Crystal, Symmetry, Case, Method, Remark, Surface energy [J/m²]
monoclinic Zr2VN2(110) slab, C2/m, 4.1 Å film, HSE06, doubtful: it includes the strain energy of another functional's geometry, 2.49